Calculated properties

r²SCAN+rVV10 predicts that triclinic Hg$_{3}$Cd$_{8}$FeTe$_{12}$ (space group P1) has a largest atomic moment of 3.37 μB, a magnetisation of 0.00 T and a lead of parallel spins over the best other order of -10 meV per magnetic atom.
r²SCAN+rVV10 gives Zr15N16 (space group P-1) a bulk modulus of 252 GPa.
DFT (r2SCAN) gives the (10-10) surface of Ba5Co5O14 (space group P-3m1) (remark: on (10−10), next to Ba and O) an energy of H2's fragments side by side in r2SCAN of 0.24 eV.
DFT (r2SCAN) predicts that rhombohedral Hf$_{2}$PSe$_{2}$ (space group R-3m) has a formation energy of -1.49 eV/atom.